## rhombohedral RuCo3Ag in R3m, No. 160, under 4 GPa pressure
DFT (PBEsol) results
mean atomic volume: 12.2 Å^3/atom

## tetragonal In2SSe2 in I41md, No. 109, under 2 GPa pressure
DFT (r2SCAN) results
computed bandgap energy: 1.85 eV

## cubic MnSi (manganese silicide) in Pm-3m, No. 221
DFT (LDA) results
DOS within ~0.2 eV of E_F: 0.923 states/eV per atom
⟨v_F⟩: 4.127 10⁵ m/s
G_Hill: 119.3 GPa
Hill-averaged Young's modulus: 310.4 GPa
elastic constant C11: 391.6 GPa
elastic constant C12: 194.7 GPa

## tetragonal K2CuAuBr6 in I4/mmm, No. 139
DFT (LDA) results
heat of formation: -1.11 eV atom⁻¹

## tetragonal Ti8Ge in I4/mmm, No. 139, +1% axial strain in the [110] direction
DFT (PBEsol) results
DOS within ~0.2 eV of E_F: 1.206 states/eV per atom
elastic strain energy: 0.480 meV per atom
applied uniaxial stress (σ > 0 for tension): 0.872 GPa

## monoclinic Ni8As2P in C2/m, No. 12, -0.8% (001) biaxial strain
DFT (r2SCAN) results
mean atomic volume: 11.3 Å^3/atom

## tetragonal C4H8I4Sn in P-421c, No. 114, under 4.5 GPa pressure
CHGNet 0.3.0+D3(BJ) (machine-learned potential) results
remark: without LO-TO splitting
highest-frequency Γ mode without LO–TO splitting: 3084 cm-1

## orthorhombic InGa3AsBi3 in Amm2, No. 38
PET-OMat-S (machine-learned potential) results
remark: without LO-TO splitting
highest-frequency Γ mode without LO–TO splitting: 202 cm-1

## monoclinic Ir2Ni2Ge3Si in Pm, No. 6, +1.5% (010) biaxial strain
DFT (r2SCAN) results
longest Si–neighbour distance in the first coordination sphere: 2.504 Å
perpendicular strain ε_⊥ along the (010) normal: -1.689 %

## hexagonal Ti4InAs3 in P63/mmc, No. 194, +1% (11-20) biaxial strain
DFT (r2SCAN) results
perpendicular strain ε_⊥ along the (11-20) normal: -0.861 %

## trigonal CoNi2CuSn4 in P3m1, No. 156, +2.25% shear deformation between [0001] and [11-20]
hybrid DFT (HSE06) results
DOS within ~0.2 eV of E_F: 0.417 states/eV per atom
elastic strain energy: 2.060 meV per atom
τ_shear: 1.685 GPa

## tetragonal Sc4Ru3Pd in P4/mmm, No. 123
DFT (r2SCAN) results
computed bandgap energy: 0.00 eV

## orthorhombic Zr3Se in Cmcm, No. 63
DFT (PBEsol) results
mean atomic volume: 20.1 Å^3/atom

## L12 Ag3In, +1.2% axial strain in the [111] direction
LAK results
computed bandgap energy: 0.00 eV

## hexagonal SiSn in P63mc, No. 186, under biaxial strain of +3% in the (0001) plane, other dimensions fixed
DFT (r2SCAN) results
nearest-neighbor distance averaged over all atoms: 2.642 Å
shortest bond length from Si to its first coordination sphere: 2.642 Å
longest Si–neighbour distance in the first coordination sphere: 2.661 Å

## MgNi4Ga3 in R-3m, at 8 GPa
DFT (PBEsol) results
DOS within ~0.2 eV of E_F: 0.439 states/eV per atom